Relaxed structures from a DFT study of interstitial Co in Al4Sb3As (P-43m)

They can include metastable forms and reference structures, such as a clean host or a free molecule. Learned potentials proposed many of the starting structures, and made any amorphous part.

A periodic cell (Al24As6CoSb18, charge +1, net moment 2 μB), relaxed in DD-RSH-CAM:
49
Lattice="-6.0351 -6.0351 6.0351 -6.0351 6.0351 6.0351 -6.0351 0 -12.0703" pbc="T T T"
Sb -9.05 -0.008 -9.044
Al -7.493 1.438 -7.469
Al -10.617 4.578 -7.483
Sb -9.059 -3.021 -6.036
As -6.025 0.004 -6.041
Sb -9.052 3.016 -6.026
Al -10.654 -4.614 -4.611
Al -7.464 -1.438 -4.603
Al -10.637 1.444 -4.598
Al -4.591 1.442 -4.578
Sb -12.077 -3.02 -3.014
Co -9.045 -3.024 -3.029
Sb -15.085 -0.004 -3.01
Sb -9.053 0 -3.016
Sb -3.018 -0.004 -3.021
Sb -12.068 3.016 -3.017
Sb -6.034 3.016 -3.014
Al -13.51 1.441 -1.453
Al -10.64 -1.436 -1.426
Al -4.586 -1.431 -1.434
Al -7.466 1.444 -1.433
Al -10.627 4.578 -1.443
Sb -9.044 -3.021 0.002
As -12.079 0.005 0.012
As -6.022 0.012 0.011
Sb -9.05 3.016 -0.005
Al -13.511 -1.458 1.448
Al -7.463 -1.435 1.447
Al -10.609 1.439 1.439
Al -4.575 1.459 1.466
Al -7.485 4.577 1.453
Sb -6.034 -3.018 3.02
Sb -15.085 0.003 3.02
Sb -9.052 -0.007 3.012
Sb -12.06 3.013 3.02
Sb -6.034 3.021 3.02
Al -7.492 -4.578 4.582
Al -10.608 -1.46 4.588
Al -4.606 -1.433 4.592
Al -13.482 1.42 4.616
Al -7.492 1.458 4.575
Sb -9.045 -3.018 6.046
As -6.047 0.011 6.029
Sb -9.058 3.018 6.029
As -6.055 6.019 6.022
As -12.047 -0.018 6.054
Al -7.482 -1.433 7.474
Al -10.61 1.457 7.493
Al -7.494 4.575 7.487

A periodic cell (Al24As6CoSb18, net moment 3 μB), relaxed in DD-RSH-CAM:
49
Lattice="-6.0351 -6.0351 6.0351 -6.0351 6.0351 6.0351 -6.0351 0 -12.0703" pbc="T T T"
Sb -9.042 -0.008 -9.043
Al -7.475 1.458 -7.482
Sb -9.07 -3.011 -6.028
As -6.019 0.031 -6.048
Sb -9.045 3.017 -6.03
Al -10.651 -4.614 -4.611
Al -7.464 -1.439 -4.606
Al -10.629 1.456 -4.59
Al -4.583 1.465 -4.596
Sb -12.063 -3.014 -3.025
Co -9.048 -3.018 -3.023
Sb -6.038 -3.014 -3.008
Sb -15.08 -0.002 -3.002
Sb -9.053 0.002 -3.015
Sb -3.022 -0.002 -3.03
Sb -12.075 3.021 -3.015
Al -10.64 -1.438 -1.423
Al -4.587 -1.43 -1.438
Al -13.519 1.463 -1.435
Al -7.473 1.455 -1.441
Al -10.628 4.585 -1.443
Sb -9.033 -3.011 -0.005
As -12.086 0.032 0.02
As -6.021 0.016 0.006
Sb -9.056 3.018 -0.002
Al -13.51 -1.45 1.448
Al -7.459 -1.433 1.449
Al -4.571 1.447 1.463
Al -10.625 1.457 1.45
Al -7.481 4.567 1.462
Sb -12.063 -3.014 3.019
Sb -6.035 -3.028 3.02
Sb -15.087 0.002 3.02
Sb -9.059 -0.01 3.01
Sb -6.036 3.002 3.021
Al -7.485 -4.608 4.582
Al -10.596 -1.47 4.6
Al -4.607 -1.431 4.589
Al -13.486 1.421 4.615
Al -7.499 1.448 4.579
Al -4.586 4.566 4.577
Sb -9.03 -3.031 6.047
As -6.046 0.016 6.033
Sb -9.075 3.006 6.032
As -6.055 5.988 6.011
As -12.046 -0.048 6.062
Al -7.48 -1.43 7.477
Al -10.618 1.428 7.494
Al -7.504 4.566 7.475

A periodic cell (Al24As6CoSb18, charge -1, net moment 2 μB), relaxed in DD-RSH-CAM:
49
Lattice="-6.0351 -6.0351 6.0351 -6.0351 6.0351 6.0351 -6.0351 0 -12.0703" pbc="T T T"
Sb -9.034 -0.007 -9.042
Al -7.457 1.482 -7.497
As -6.006 0.065 -6.06
Sb -9.078 -3.001 -6.016
Sb -9.037 3.016 -6.033
Al -10.659 -4.624 -4.627
Al -13.507 -1.429 -4.59
Al -7.449 -1.43 -4.623
Al -10.618 1.459 -4.582
Al -4.572 1.492 -4.612
Sb -12.039 -3.008 -3.037
Co -9.04 -3.013 -3.017
Sb -6.055 -3.007 -2.999
Sb -15.073 -0.005 -2.995
Sb -9.053 -0.006 -3.012
Sb -3.029 -0.003 -3.039
Sb -12.073 3.024 -3.013
Al -7.482 1.46 -1.45
Al -10.657 -1.43 -1.405
Al -4.593 -1.427 -1.441
Al -13.53 1.49 -1.421
Al -10.624 4.594 -1.446
Sb -9.023 -3.001 -0.019
As -6.023 0.017 0.002
As -12.101 0.069 0.034
Sb -9.062 3.018 -0.002
Al -13.514 -1.442 1.45
Al -7.459 -1.43 1.452
Al -4.57 1.433 1.46
Al -10.642 1.48 1.463
Al -7.479 4.555 1.472
Sb -12.063 -3.01 3.014
Sb -6.037 -3.031 3.022
Sb -15.088 0.012 3.019
Sb -9.067 -0.01 3.01
Sb -6.038 2.985 3.024
Al -7.482 -4.638 4.579
Al -10.583 -1.484 4.61
Al -4.607 -1.428 4.587
Al -13.477 1.413 4.626
Al -7.506 1.435 4.585
Al -4.588 4.554 4.567
As -6.044 0.018 6.034
Sb -9.096 2.995 6.034
As -6.064 5.951 5.997
Sb -9.013 -3.043 6.05
As -12.037 -0.083 6.074
Al -10.624 1.398 7.5
Al -7.518 4.553 7.466

A periodic cell (Al24As6CoSb18, charge -2, net moment 1 μB), relaxed in DD-RSH-CAM with forces of up to 0.15 eV/Å left:
49
Lattice="-6.0351 -6.0351 6.0351 -6.0351 6.0351 6.0351 -6.0351 0 -12.0703" pbc="T T T"
Al -7.489 1.39 -7.54
Sb -9.056 -2.878 -6.085
Sb -9.114 2.876 -6.106
As -6.021 0.011 -6.038
Al -10.685 -4.618 -4.619
Al -7.485 -1.391 -4.588
Al -10.672 1.402 -4.594
Al -4.599 1.446 -4.564
Sb -3.018 -0.058 -3.071
Sb -12.08 -3.016 -3.03
Sb -9.072 0.001 -3.002
Sb -12.087 3.027 -3.044
Al -13.564 1.387 -1.571
Al -10.601 -1.501 -1.458
Al -4.601 -1.466 -1.478
Al -7.491 1.454 -1.45
Al -10.666 4.528 -1.407
Al -15.9 -0.663 -0.684
Sb -9.044 -3.038 0.018
As -11.994 -0.046 -0.007
As -6.053 -0.02 -0.024
As -0.121 0.026 -0.003
Sb -9.044 3.014 0.026
Co -14.34 0.752 0.73
Al -13.631 -1.545 1.376
Al -7.492 -1.449 1.447
Al -10.584 1.407 1.448
Al -4.694 1.49 1.469
Al -7.392 4.463 1.516
Sb -12.096 -2.994 3.011
Sb -6.038 -3.049 2.992
Sb -9.031 0 3.046
Sb -3.062 -0.01 2.956
Sb -12.102 2.982 2.985
Sb -15.109 -0.035 3.158
Sb -5.798 3.162 3.162
Al -7.534 -4.599 4.541
Al -4.648 -1.412 4.544
Al -7.404 1.542 4.479
Al -10.631 -1.455 4.58
Al -13.499 1.414 4.633
Sb -9.094 -3.066 6.008
As -6.091 0.012 6.003
Sb -9.057 2.988 5.978
As -12.077 -0.042 6.051
Al -7.491 -1.499 7.415
Al -10.626 1.441 7.436
Al -7.529 4.566 7.451
Sb -9.079 -0.055 8.918

A periodic cell (Al24As6CoSb18, charge +3), relaxed in DD-RSH-CAM with forces of up to 0.11 eV/Å left:
49
Lattice="-6.0351 -6.0351 6.0351 -6.0351 6.0351 6.0351 -6.0351 0 -12.0703" pbc="T T T"
Sb -9.056 0.001 -9.041
Al -7.506 1.454 -7.474
As -6.02 0.03 -6.083
Sb -9.096 -3.012 -6.005
Sb -9.057 3.035 -6.012
Al -10.733 -4.653 -4.68
Al -7.448 -1.379 -4.668
Al -10.676 1.447 -4.624
Al -4.63 1.458 -4.598
Sb -3.054 0.001 -3.055
Sb -12.048 -3.021 -3.035
Co -9.064 -3.001 -3.024
Sb -6.089 -3.018 -3.035
Sb -15.092 0.007 -3
Sb -9.043 -0.014 -3.027
Sb -12.081 3.036 -3.031
Al -13.518 1.462 -1.456
Al -10.632 4.599 -1.464
Al -10.666 -1.389 -1.417
Al -4.624 -1.396 -1.434
Al -7.467 1.455 -1.43
Sb -9.025 -3.041 -0.046
As -12.095 0.027 0
As -6.02 0.048 0.006
Sb -9.055 3.038 -0.033
Al -1.505 -1.465 1.436
Al -13.496 -1.426 1.449
Al -7.442 -1.38 1.437
Al -10.626 1.468 1.398
Al -7.495 4.58 1.442
Al -4.584 1.474 1.474
Sb -12.081 -3.004 3.022
Sb -6.042 -3.024 2.998
Sb -9.093 0.01 2.99
Sb -15.107 0.077 2.988
Sb -6.056 3.02 3.017
Al -7.509 -4.586 4.561
Al -10.602 -1.462 4.594
Al -4.64 -1.397 4.574
Al -7.521 1.475 4.561
Al -4.597 4.582 4.575
Al -13.421 1.373 4.654
As -6.071 0.034 6.004
Sb -9.099 3.026 5.995
As -6.105 5.982 5.984
Sb -9.023 -3.028 6.06
As -12.019 -0.042 6.08
Al -7.473 -1.381 7.469
Al -10.597 1.465 7.493

A periodic cell (Al24As6CoSb18, charge -3), relaxed in DD-RSH-CAM with forces of up to 0.16 eV/Å left:
49
Lattice="-6.0351 -6.0351 6.0351 -6.0351 6.0351 6.0351 -6.0351 0 -12.0703" pbc="T T T"
Al -7.482 1.401 -7.563
Al -10.599 -1.474 -7.464
As -5.996 0.038 -6.064
Sb -9.161 2.824 -6.133
Sb -8.964 -2.904 -5.988
Al -10.557 -4.719 -4.717
Al -7.455 -1.333 -4.567
Al -10.693 1.386 -4.576
Al -4.601 1.48 -4.581
Sb -12.009 -3.071 -3.079
Sb -3.031 -0.044 -3.083
Sb -6.052 -3.008 -3.026
Sb -9.09 0.005 -2.964
Sb -12.139 2.973 -2.984
Al -4.587 -1.456 -1.464
Al -13.687 1.305 -1.477
Al -7.488 1.477 -1.455
Al -10.629 4.582 -1.49
Al -10.721 -1.424 -1.416
Al -15.803 -0.613 -0.617
Sb -9.074 -2.97 0.018
As -6.046 -0.007 -0.014
As -0.133 -0.029 -0.03
Sb -9.032 3.056 0.006
As -12.047 0.076 0.083
Co -14.41 0.64 0.642
Al -13.733 -1.479 1.294
Al -7.479 -1.446 1.469
Al -10.564 1.473 1.463
Al -4.683 1.48 1.485
Al -7.39 4.478 1.513
Sb -6.021 -3.058 3.016
Sb -12.152 -2.963 2.951
Sb -9.027 0.014 3.05
Sb -3.052 -0.046 2.959
Sb -15.034 0.036 3.127
Sb -5.809 3.155 3.16
Al -7.54 -4.632 4.544
Al -7.381 1.508 4.494
Al -10.659 -1.459 4.555
Al -13.506 1.476 4.652
Sb -9.116 -3.077 5.977
As -12.087 -0.02 6.045
As -6.072 -0.045 6.01
Sb -9.056 2.971 5.974
Al -7.487 -1.547 7.412
Al -10.626 1.418 7.43
Al -7.514 4.532 7.452
Sb -9.109 -0.121 8.88

A periodic cell (Al24As6CoSb18, charge -3), relaxed in DD-RSH-CAM with forces of up to 0.18 eV/Å left:
49
Lattice="-6.0351 -6.0351 6.0351 -6.0351 6.0351 6.0351 -6.0351 0 -12.0703" pbc="T T T"
Al -7.484 1.409 -7.546
Sb -9.048 -2.865 -6.071
Sb -9.116 2.877 -6.105
As -6.014 0.045 -6.041
Al -10.7 -4.622 -4.642
Al -7.467 -1.386 -4.598
Al -10.671 1.408 -4.587
Al -4.594 1.472 -4.575
Sb -3.024 -0.053 -3.074
Sb -12.069 -3.014 -3.043
Sb -9.068 0.001 -3.007
Sb -12.1 3.015 -3.032
Al -10.597 -1.51 -1.462
Al -4.608 -1.461 -1.479
Al -13.581 1.385 -1.544
Al -7.491 1.454 -1.456
Al -10.68 4.524 -1.403
Al -15.882 -0.647 -0.657
Sb -9.028 -3.034 0.013
As -11.987 -0.026 -0.012
As -6.041 -0.013 -0.021
As -0.128 -0.03 -0.016
Sb -9.037 3.017 0.017
Co -14.352 0.761 0.752
Al -13.627 -1.537 1.371
Al -7.48 -1.437 1.448
Al -10.588 1.424 1.443
Al -4.693 1.486 1.482
Al -7.393 4.471 1.517
Sb -6.042 -3.056 2.991
Sb -12.096 -2.991 3.009
Sb -9.033 0.003 3.04
Sb -3.058 -0.019 2.963
Sb -12.109 2.976 2.981
Sb -15.125 -0.019 3.167
Sb -5.807 3.172 3.163
Al -7.526 -4.626 4.544
Al -4.656 -1.416 4.544
Al -7.402 1.533 4.476
Al -10.62 -1.46 4.582
Al -13.497 1.411 4.629
Sb -9.086 -3.074 6.009
As -6.09 0.009 5.999
Sb -9.074 2.979 5.97
As -12.068 -0.056 6.051
Al -7.491 -1.496 7.412
Al -10.627 1.421 7.44
Al -7.545 4.543 7.451
Sb -9.086 -0.074 8.925

A periodic cell (Al24As6CoSb18, charge +2, net moment 3 μB), relaxed in DD-RSH-CAM with forces of up to 0.14 eV/Å left:
49
Lattice="-6.0351 -6.0351 6.0351 -6.0351 6.0351 6.0351 -6.0351 0 -12.0703" pbc="T T T"
Al -7.509 1.455 -7.485
As -6.014 0.041 -6.077
Sb -9.088 -3.002 -6.036
Sb -9.067 3.029 -6.038
Al -10.706 -4.651 -4.666
Al -7.44 -1.392 -4.653
Al -10.661 1.455 -4.625
Al -4.6 1.462 -4.591
Sb -12.07 -3.001 -3.03
Co -9.067 -3.007 -3.025
Sb -6.045 -3.001 -3.019
Sb -9.066 0.008 -3.027
Sb -3.034 0.011 -3.041
Sb -12.084 3.028 -3.038
Al -13.528 1.464 -1.468
Al -10.645 4.572 -1.454
Al -10.695 -1.371 -1.392
Al -4.594 -1.405 -1.437
Al -7.464 1.454 -1.433
Sb -9.046 -3.003 -0.031
As -6.023 0.03 0.004
As -12.122 0.05 0.032
Sb -9.058 3.028 -0.02
Al -13.522 -1.462 1.438
Al -1.491 -1.461 1.434
Al -7.458 -1.412 1.431
Al -10.612 1.458 1.432
Al -4.58 1.474 1.46
Al -7.498 4.578 1.454
Sb -12.078 -3.007 3.016
Sb -6.049 -3.006 3.005
Sb -15.101 0.016 3.011
Sb -9.066 -0.003 2.994
Sb -3.023 0.002 3.017
Sb -6.046 3.023 3.008
Al -7.514 -4.558 4.562
Al -10.601 -1.46 4.581
Al -4.634 -1.409 4.573
Al -13.446 1.383 4.638
Al -7.512 1.472 4.554
Al -4.594 4.58 4.562
Sb -9.047 -3.009 6.046
As -6.066 0.029 6.009
Sb -9.078 3.023 6.006
As -6.098 5.999 5.981
As -12.031 -0.037 6.072
Al -7.49 -1.408 7.452
Al -10.613 1.476 7.489
Sb -9.054 0.007 9.054

A periodic cell (Al24As6CoSb18, charge -1), relaxed in DD-RSH-CAM with forces of up to 0.18 eV/Å left:
49
Lattice="-6.0351 -6.0351 6.0351 -6.0351 6.0351 6.0351 -6.0351 0 -12.0703" pbc="T T T"
Al -7.494 1.403 -7.541
Sb -9.077 -2.895 -6.081
As -6.034 0.002 -6.057
Sb -9.108 2.888 -6.09
Al -10.67 -4.612 -4.623
Al -7.491 -1.41 -4.589
Al -10.67 1.395 -4.597
Al -4.588 1.432 -4.583
Sb -3.015 -0.053 -3.063
Sb -12.083 -3.015 -3.037
Sb -9.079 -0.005 -3.004
Sb -12.08 3.024 -3.037
Sb -6.034 3.014 -3.017
Al -13.588 1.398 -1.561
Al -10.636 -1.483 -1.465
Al -4.59 -1.458 -1.464
Al -7.488 1.44 -1.454
Al -10.65 4.513 -1.399
Al -15.856 -0.633 -0.636
Sb -9.07 -3.028 0
As -12.057 -0.015 -0.01
As -6.052 -0.022 -0.018
As -0.096 0.023 -0.003
Sb -9.021 2.999 0.037
Co -14.323 0.766 0.775
Al -13.606 -1.567 1.401
Al -7.503 -1.454 1.433
Al -10.606 1.429 1.447
Al -4.693 1.482 1.473
Al -7.385 4.474 1.526
Sb -3.039 -0.017 2.945
Sb -6.055 -3.044 2.984
Sb -9.038 0.005 3.017
Sb -12.092 2.998 2.998
Sb -15.113 -0.031 3.136
Sb -5.803 3.149 3.159
Al -7.53 -4.602 4.548
Al -4.651 -1.4 4.512
Al -7.402 1.518 4.466
Al -10.617 -1.447 4.58
Al -13.504 1.434 4.625
Sb -9.1 -3.067 6.002
As -12.081 -0.03 6.043
As -6.089 -0.012 6.005
Sb -9.05 2.981 5.971
Al -7.509 -1.498 7.422
Al -10.626 1.442 7.433
Al -7.513 4.559 7.438
Sb -9.093 -0.06 8.935

A periodic cell (Al24As6CoSb18, charge -1, net moment 2 μB), relaxed in DD-RSH-CAM:
49
Lattice="-6.0351 -6.0351 6.0351 -6.0351 6.0351 6.0351 -6.0351 0 -12.0703" pbc="T T T"
Al -7.493 1.392 -7.546
Sb -9.077 -2.884 -6.053
As -6.021 0.013 -6.052
Sb -9.106 2.876 -6.097
Al -10.697 -4.624 -4.644
Al -7.48 -1.389 -4.585
Al -10.67 1.394 -4.597
Al -4.583 1.438 -4.576
Sb -3.015 -0.059 -3.066
Sb -12.086 -3.021 -3.036
Sb -9.069 0.009 -3.003
Sb -12.079 3.027 -3.038
Sb -6.031 3.011 -3.005
Al -13.583 1.4 -1.562
Al -10.625 -1.487 -1.478
Al -4.589 -1.467 -1.468
Al -7.485 1.443 -1.443
Al -10.648 4.533 -1.413
Al -15.912 -0.682 -0.679
Sb -9.065 -3.019 0.013
As -12.023 -0.026 -0.007
As -6.046 -0.026 -0.019
As -0.124 0.011 -0.009
Sb -9.025 3.014 0.023
Co -14.34 0.744 0.754
Al -13.595 -1.589 1.39
Al -7.497 -1.448 1.442
Al -10.598 1.434 1.447
Al -4.697 1.487 1.472
Al -7.385 4.467 1.526
Sb -3.052 -0.013 2.949
Sb -6.051 -3.044 2.99
Sb -9.04 0.005 3.025
Sb -12.094 3.001 2.995
Sb -15.1 0.002 3.133
Sb -5.797 3.157 3.165
Al -7.542 -4.598 4.54
Al -4.646 -1.402 4.524
Al -7.402 1.522 4.464
Al -10.617 -1.446 4.587
Al -13.496 1.449 4.645
Sb -9.1 -3.066 6.009
As -6.089 -0.007 6.002
Sb -9.051 2.973 5.972
As -12.081 -0.033 6.053
Al -7.503 -1.5 7.419
Al -10.628 1.443 7.437
Al -7.531 4.553 7.449
Sb -9.085 -0.06 8.932

A periodic cell (Al24As6CoSb18, net moment 1 μB), relaxed in DD-RSH-CAM with forces of up to 0.16 eV/Å left:
49
Lattice="-6.0351 -6.0351 6.0351 -6.0351 6.0351 6.0351 -6.0351 0 -12.0703" pbc="T T T"
Sb -9.041 0 -9.058
Al -7.472 1.437 -7.49
Sb -9.047 -3.012 -6.044
As -6.031 0.002 -6.034
Sb -9.045 3.023 -6.045
Al -10.644 -4.559 -4.557
Al -7.481 -1.44 -4.582
Al -10.617 1.432 -4.604
Al -4.562 1.431 -4.581
Sb -12.029 3.065 -3.067
Sb -12.088 -2.986 -3.003
Sb -6.028 -3.001 -3.014
Sb -9.058 0.001 -3.02
Sb -3.005 -0.014 -3.006
Sb -6.003 2.968 -2.982
Al -13.474 1.507 -1.523
Al -4.581 -1.456 -1.437
Al -10.632 -1.431 -1.438
Al -7.494 1.437 -1.43
Al -10.615 4.601 -1.446
Sb -9.064 -3.018 -0.002
As -18.084 0.01 -0.016
Co -14.987 0.006 -0.003
As -12.103 0.007 -0.001
As -6.043 -0.011 0.005
Sb -9.063 3.014 0
Al -7.5 -1.455 1.449
Al -1.445 -1.428 1.423
Al -4.582 1.437 1.435
Al -7.491 4.573 1.443
Al -13.479 -1.502 1.508
Al -10.643 1.458 1.452
Sb -6.044 -3.005 3.015
Sb -15.071 0.01 3.018
Sb -9.079 -0.007 3.01
Sb -6.059 2.979 2.99
Al -4.615 4.559 4.544
Al -7.477 -4.572 4.577
Al -10.62 -1.459 4.603
Al -4.587 -1.439 4.574
Al -7.508 1.437 4.577
Al -13.5 1.476 4.591
Sb -9.048 -3.021 6.04
As -12.076 0 6.039
As -6.039 0.001 6.023
Sb -9.046 3.011 6.035
Al -7.481 -1.439 7.476
Al -10.643 1.471 7.48
Sb -9.057 0.008 9.045
